## MoNTi in P4/nmm, No. 129, on the lattice of HfMoN
PET-MAD-S 1.6 (machine-learned potential) results
lowest optical phonon at the zone centre (negative if imaginary): 137.7 cm⁻¹

## NiRh5 in P4/mmm, No. 123, +1% uniaxial strain along [001]
r²SCAN results
lowest optical phonon at the zone centre (negative if imaginary): 95.67 cm⁻¹

## Co2Zn2Ge in P-3m1
SevenNet-0 (machine-learned potential) results
lowest optical phonon at the zone centre (negative if imaginary): 95.29 cm⁻¹

## ordered Ba0.375Sr0.625Pb2 in Pm, No. 6
PET-MAD-S 1.6 (machine-learned potential) results
lowest optical phonon at the zone centre (negative if imaginary): 17.51 cm⁻¹